DFT results

Within DFT (LDA), Zr5B4 (R-3m, #166) (remark: doubtful: it includes the strain energy of another functional's geometry) is found to have an E_f of -0.4 eV atom⁻¹.
Pb3HgTe4 (P4/mmm) (at 4 GPa) was studied in DFT-HSE06, where its calculated band gap equals 0.0 eV.
Within rVV10, C6FI2N3O6 (C2, #5) (under 1 GPa) (remark: doubtful) is found to have a hole effective mass (harmonic mean over directions) of 3.554 mₑ.
Within DFT-r2SCAN, PbSn2ZnTe4 (P4mm, #99) (under 4 GPa) is found to have an a of 4.339 Å, a lattice parameter c of 12.20 Å, a volumetric mass density of 7.378 g/cm3, an average nearest-neighbour interatomic distance of 2.952 Å, a shortest Sn nearest-neighbour distance of 2.914 Å and a d_max from Sn to its first coordination shell of 3.282 Å.
MnAs2Se2 (P-3m1) was studied in rev-vdW-DF2, where its volumetric mass density equals 5.809 g/cm3, its average nearest-neighbour interatomic distance equals 2.428 Å, its a equals 3.152 Å, its lattice parameter c equals 12.05 Å and its mean first-shell distance at the As site equals 2.455 Å.
Within WC, YCuNiGe2 (I-4m2) is found to have a cell volume per atom of 16 Å³/atom.
TiNb6C2N5 (Imm2, #44) was studied in DFT-PBEsol, where its E_f equals -1.1 eV atom⁻¹.
SrLa2Te2F4 (I4/mmm, #139) was studied in DFT-PBEsol, where its lowest optical phonon frequency at Γ (imaginary shown as negative) equals 63.64 cm^-1.
Within DFT-r2SCAN, CdVF6 (Fm-3m) (spins alternating (111) planes) (remark: doubtful: it includes the strain energy of another functional's geometry) is found to have a relative energy vs. FM start of -72.35 meV per V atom.
LiCdCl3 (C2/m) was studied in r2SCAN+D3(BJ), where its mean first-shell distance at the Cl site equals 2.497 Å.
Ca3Sc3Si2TaO14 (P321, #150) was studied in DFT-HSE06, where its calculated Eg (direct) equals 6.300 eV.
Cu2GeSSe2 (Cmc2_1, #36) (sheared by +2.25% between the [100] and [010] axes) was studied in DFT-PBEsol, where its energy difference ΔE with respect to the unstrained lattice equals 0.957 meV per atom and its τ equals 0.684 GPa.